Simulation summary

- the gas-phase dissociative electron attachment e⁻ + SbMe2(NEtMe) → SbMe2⁻ + NEtMe: r²SCAN-D4//ωB97X-D3(BJ) (remark: not checked against measurements) thermochemical threshold at 0 K 1.19 eV
- gas-phase dissociative ionization e⁻ + P(NEt2)2(OH) → P(NEt2)(OH)⁺ + NEt2 + 2 e⁻: B2GP-PLYP-D3(BJ)//ωB97X-D3(BJ) (remark: not checked against measurements) thermochemical threshold at 0 K 8.71 eV
- gas-phase ion-pair formation e⁻ + Ge(hmds)(OH) → Ge(OH)⁺ + hmds⁻ + e⁻, hmds: bis(trimethylsilyl)amido: PBE0-D3(BJ)//ωB97X-D3(BJ) (remark: not checked against measurements) thermochemical threshold at 0 K 8.29 eV
- the gas-phase dissociative electron attachment e⁻ + WCl2Br3 → WClBr3 + Cl⁻: CCSD(T)//ωB97X-D3(BJ) (remark: not checked against measurements; some of this molecule's thresholds have a large triples correction) thermochemical threshold at 0 K -0.87 eV
- gas-phase dissociative ionization e⁻ + W(CO)5(PMe3) → W(CO)5⁺ + PMe3 + 2 e⁻: PBE0-D3(BJ)//ωB97X-D3(BJ) (remark: not checked against measurements) thermochemical threshold at 0 K 10.73 eV
- the gas-phase dissociative electron attachment e⁻ + B(iPr)3 → B(iPr)2⁻ + iPr: r²SCAN-D4//ωB97X-D3(BJ) (remark: not checked against measurements) thermochemical threshold at 0 K 3.59 eV
- gas-phase dissociative electron attachment e⁻ + Hf(NH2)3(NMe2) → Hf(NH2)2(NMe2)⁻ + NH2: CCSD(T)//ωB97X-D3(BJ) (remark: not checked against measurements) thermochemical threshold at 0 K 4.12 eV
- gas-phase dissociative ionization e⁻ + Ga(SiMe3)Cl2 → Ga(SiMe3)Cl⁺ (rearranged) + Cl + 2 e⁻: CCSD(T)//ωB97X-D3(BJ) (remark: not checked against measurements) thermochemical threshold at 0 K 9.75 eV
- gas-phase dissociative ionization e⁻ + Hf(NMe2)3(NSi2H6) → Hf(NMe2)2(NSi2H6) + NMe2⁺ (rearranged) + 2 e⁻: B2GP-PLYP-D3(BJ)//ωB97X-D3(BJ) (remark: not checked against measurements) thermochemical threshold at 0 K 9.98 eV
- gas-phase dissociative ionization e⁻ + Bi(NMe2)2 → Bi(NMe2) + NMe2⁺ (rearranged) + 2 e⁻: B2GP-PLYP-D3(BJ)//ωB97X-D3(BJ) (remark: not checked against measurements; a ground state's spin is unsure) thermochemical threshold at 0 K 7.20 eV
- dissociative electron attachment to Pd(OH)(N,N'-dimethylacetamidinate) in the gas phase, giving Pd(OH)⁻ + the neutral N,N'-dimethylacetamidinyl radical, Me-amd: N,N'-dimethylacetamidinato: ωB97M-V//ωB97X-D3(BJ) (remark: not checked against measurements) thermochemical threshold at 0 K 1.38 eV
- gas-phase dissociative ionization e⁻ + WCl5(OtBu) → WCl5⁺ + OtBu + 2 e⁻: B2GP-PLYP-D3(BJ)//ωB97X-D3(BJ) (remark: not checked against measurements) thermochemical threshold at 0 K 11.79 eV
- the gas-phase dissociative electron attachment e⁻ + ScH(tBu)2 → Sc(tBu)2 + H⁻: ωB97M-V//ωB97X-D3(BJ) (remark: not checked against measurements) thermochemical threshold at 0 K 2.55 eV
- the gas-phase dissociative ionization e⁻ + Sc(tBu)Cl2 → ScCl2⁺ + tBu + 2 e⁻: B2GP-PLYP-D3(BJ)//ωB97X-D3(BJ) (remark: not checked against measurements) thermochemical threshold at 0 K 9.81 eV
- the gas-phase dissociative ionization e⁻ + Al(NMe2) → Al + NMe2⁺ (rearranged) + 2 e⁻: r²SCAN-D4//ωB97X-D3(BJ) (remark: not checked against measurements) thermochemical threshold at 0 K 9.52 eV
- gas-phase ion-pair formation e⁻ + NbF5(SMe2) → NbF5⁻ + Me2S⁺ + e⁻: PBE0-D3(BJ)//ωB97X-D3(BJ) (remark: not checked against measurements) thermochemical threshold at 0 K 7.51 eV
- gas-phase dissociative ionization e⁻ + NiMe2(cod) → NiMe2⁺ + cod + 2 e⁻, cod: 1,5-cyclooctadiene: r²SCAN-D4//ωB97X-D3(BJ) (remark: not checked against measurements) thermochemical threshold at 0 K 9.69 eV
- gas-phase dissociative electron attachment e⁻ + Mg(tBu)2 → Mg(tBu)⁻ + tBu: ωB97M-V//ωB97X-D3(BJ) (remark: not checked against measurements) thermochemical threshold at 0 K 0.97 eV
- the gas-phase dissociative ionization e⁻ + Fe(C2Me2)(CO)4 → Fe(C2Me2)(CO)3⁺ + CO + 2 e⁻, C2Me2: 2-butyne: r²SCAN-D4//ωB97X-D3(BJ) (remark: not checked against measurements; the double hybrid and the other functionals disagree; a ground state's spin is unsure) thermochemical threshold at 0 K 8.84 eV
- gas-phase ion-pair formation e⁻ + MoCl(NMe2) → MoCl⁻ + NMe2⁺ (rearranged) + e⁻: B2GP-PLYP-D3(BJ)//ωB97X-D3(BJ) (remark: not checked against measurements; a ground state's spin is unsure) thermochemical threshold at 0 K 7.80 eV
- gas-phase dissociative electron attachment e⁻ + GaCl<sub>2</sub>(hmds) → GaCl<sub>2</sub>⁻ + hmds, hmds: bis(trimethylsilyl)amido: r²SCAN-D4//ωB97X-D3(BJ) (remark: not checked against measurements) thermochemical threshold at 0 K 0.75 eV
- dissociative electron ionisation of an isolated SeH(NiPr<sub>2</sub>) molecule into Se(NiPr<sub>2</sub>)⁺, atomic hydrogen and 2 outgoing electrons: r²SCAN-D4//ωB97X-D3(BJ) (remark: not checked against measurements) thermochemical threshold at 0 K 9.78 eV
- gas-phase dissociative ionization e⁻ + TeH(NHtBu) → TeH⁺ + NHtBu + 2 e⁻: PBE0-D3(BJ)//ωB97X-D3(BJ) (remark: not checked against measurements) thermochemical threshold at 0 K 10.96 eV
- the gas-phase dissociative ionization e⁻ + MnCp(CO)(OH2) → MnCp(OH2)⁺ + CO + 2 e⁻: PBE0-D3(BJ)//ωB97X-D3(BJ) (remark: not checked against measurements; a ground state's spin is unsure) thermochemical threshold at 0 K 6.09 eV
- gas-phase dissociative electron attachment e⁻ + Ti(OMe)4 → Ti(OMe)3 + OCH3⁻: CCSD(T)//ωB97X-D3(BJ) (remark: not checked against measurements) thermochemical threshold at 0 K 2.62 eV
- the gas-phase dissociative ionization e⁻ + SbMe2(NHtBu) → SbMe(NHtBu)⁺ + CH3 + 2 e⁻: PBE0-D3(BJ)//ωB97X-D3(BJ) (remark: not checked against measurements) thermochemical threshold at 0 K 8.71 eV
- gas-phase dissociative electron attachment e⁻ + MnCp(CO)(CNMe) → MnCp(CO) + CNMe⁻ (as loosely held pieces), CNMe: methyl isocyanide: B2GP-PLYP-D3(BJ)//ωB97X-D3(BJ) (remark: not checked against measurements; a ground state's spin is unsure; spin-contaminated) thermochemical threshold at 0 K 1.47 eV
- e⁻ + GeCl<sub>3</sub>(hexafluoroacetylacetonate) → GeCl<sub>3</sub> + rearranged hexafluoroacetylacetonate⁺ + 2 e⁻ in the gas phase, hfac: hexafluoroacetylacetonato: B2GP-PLYP-D3(BJ)//ωB97X-D3(BJ) (remark: not checked against measurements) thermochemical threshold at 0 K 13.15 eV
- gas-phase dissociative ionization e⁻ + Pt(CO)3(PMe3) → Pt(CO)3 + PMe3⁺ + 2 e⁻: PBE0-D3(BJ)//ωB97X-D3(BJ) (remark: not checked against measurements) thermochemical threshold at 0 K 8.92 eV
- gas-phase dissociative ionization e⁻ + SeCl(OtBu) → Se(OtBu) + Cl⁺ + 2 e⁻: PBE0-D3(BJ)//ωB97X-D3(BJ) (remark: not checked against measurements) thermochemical threshold at 0 K 15.64 eV
- gas-phase dissociative ionization e⁻ + Ti(NMe2)3(SMe) → Ti(NMe2)3 + SMe⁺ (rearranged) + 2 e⁻: B2GP-PLYP-D3(BJ)//ωB97X-D3(BJ) (remark: not checked against measurements) thermochemical threshold at 0 K 11.57 eV
- gas-phase ion-pair formation e⁻ + V(NMe2)3 → V(NMe2)2⁻ + NMe2⁺ (rearranged) + e⁻: PBE0-D3(BJ)//ωB97X-D3(BJ) (remark: not checked against measurements; a ground state's spin is unsure) thermochemical threshold at 0 K 8.48 eV